Computed values

Cd5MgSe3Te3 (space group P3m1)
functional: GGA-PBEsol
remark: doubtful
κ_L perpendicular to c at 300 K: 3.813 W/(m K)

CdZn3Se2Te2 (space group R3m)
functional: WC
remark: doubtful: the gap is so narrow that the bands may be crossed or inverted
calculated energy band gap: 0.02 eV